Simulation summary

double perovskite Ca2InOsO6 | DFT (r2SCAN) | upper limit of the phonon spectrum 754 cm⁻¹ | mean phonon frequency 331 cm⁻¹ | Debye temperature from the mean phonon frequency 635 K | width of the largest phonon bandgap 65 cm⁻¹ | ZPVE 61.6 meV atom⁻¹ | mass-specific isochoric heat capacity at 298 K 0.411 kJ/(kg K)